B-niobium(V) oxide (C2/c, No. 15), substitutional erbium impurity at the niobium site, 1 out of 8
functional: GGA-PBEsol
total magnetization of the cell: 5 μB
maximum local spin moment: 3.102 μB

orthorhombic BaLaNO (Pmc21, No. 26), neutral barium vacancy, 32-atom host supercell
functional: PBEsol+D3(BJ)
total magnetization of the cell: 2 μB
maximum local spin moment: 0.577 μB